DFT results

Formula  Symmetry  Theory  Remark  Photon energy hν at the 1 per micron onset of direct absorption [eV]  Calculated absorption onset energy minus bandgap [eV]  Photon energy hν at the 10 per micron onset of direct absorption [eV]  Linear absorption coefficient (direct transitions, 589 nm) [per μm]  Theoretical maximum power conversion efficiency of a 0.5 μm thick solar cell from direct absorption [%]
monoclinic SnYF₇  P2₁, #4  r2SCAN shifted to the HSE06 gap  -  7.77  0.27  8.38  0.00  0.0
trigonal PbCa₂Cs₃F₉  P3̄m1, #164  r2SCAN shifted to the HSE06 gap + SOC  -  5.88  0.08  5.94  0.00  0.0
Cs3La2DySe6  C2/m  r2SCAN+rVV10 shifted to the HSE06 gap  4f levels left out  3.21  0.41  3.35  0.00  2.5
monoclinic TaF₅  C2/c, #15  r2SCAN+rVV10 shifted to the HSE06 gap  -  7.50  0.20  7.82  0.00  0.0